First-principles data

C₂₀H₂₂N₄O₆S₂ (space group P1̄, No. 2) was studied in r2SCAN+rVV10, where its conduction-band effective mass equals 16.00 mₑ. Within r2SCAN+rVV10, MoNbS₄ (space group Pm, No. 6) is found to have a conduction-band effective mass of 1.10 mₑ. Within DFT-r2SCAN, CrMg₂LaN₄ (space group Pmn2₁, No. 31) is found to have a conduction-band effective mass of 2.30 mₑ. Na10O3Br4 (space group I4/mmm) was studied in DFT-r2SCAN, where its conduction-band effective mass equals 0.35 mₑ. Within DFT-r2SCAN, NaAgNpS3 (space group P21/m) is found to have a conduction-band effective mass of 10.00 mₑ. Within r2SCAN+rVV10, Pu2Cl8F (space group P-1) is found to have a conduction-band effective mass of 14.00 mₑ. Within r2SCAN+rVV10, MgCaSrSbAs (space group Cmc2₁, No. 36) is found to have a conduction-band effective mass of 0.35 mₑ. InSiP3 (space group Pnma) was studied in DFT-r2SCAN, where its conduction-band effective mass equals 0.43 mₑ. Within r2SCAN+U, Fe₂SrO₄ (space group P2₁/m, No. 11) is found to have a conduction-band effective mass of 2.60 mₑ. Rb2CdU2Te6 (space group C2/m) was studied in r2SCAN+rVV10, where its conduction-band effective mass equals 2.30 mₑ. C19H20O (space group Cmc21) was studied in r2SCAN+rVV10, where its conduction-band effective mass equals 15.00 mₑ. Within r2SCAN+rVV10, ZnTmCsTe₃ (space group Cmcm, No. 63) is found to have a conduction-band effective mass of 0.49 mₑ. BiLuO₄ (space group I4₁/a, No. 88) was studied in DFT-r2SCAN, where its conduction-band effective mass equals 0.33 mₑ. Within r2SCAN+rVV10, C₂₁H₁₅BiO₆ (space group R3, No. 146) is found to have a conduction-band effective mass of 4.50 mₑ. H3O2 (space group C2/c) was studied in r2SCAN+rVV10, where its conduction-band effective mass equals 1.40 mₑ. Within r2SCAN+rVV10, ZnYTlSe₃ (space group Cmcm, No. 63) is found to have a conduction-band effective mass of 0.68 mₑ.